We ran HSE06 on a Ga vacancy with added 2 H near the interface of Al2O3 on GaN(0001) (3.4 Å into the GaN from interface 1, the Ga face, (0001), of GaN against Al2O3) (remark: one site in one model; the defect moves or rebonds away from this site; includes a wider rearrangement of the stack; not checked against measurements) and found that its binding energy (positive if bound) relative to 2 separate atoms of interstitial H 5.1 Å into the GaN (Fermi level at mid-gap of GaN) is 6.16 eV.